{"compound": "trisilver phosphate (Ag3PO4)", "space_group": "P-43n", "system": "using the r²SCAN-relaxed structure", "method": "PBEsol with ACBN0's U's", "theoretical band gap [eV]": 1.37}
{"compound": "B1 lead monosulfide", "system": "at the r2SCAN+rVV10 geometry", "experiment": "band gap 0.41 eV (bulk)", "method": "HSE06 with spin-orbit coupling", "theoretical band gap [eV]": 0.30}